Calculated properties

| Crystal | Space group | System | Theory | Volume [Å^3/atom] |
|---|---|---|---|---|
| K₂TaNbO₆ | Imm2 | biaxially strained by +2% in the (010) plane | MACE-MPA-0 (machine-learned potential) | 13.8 |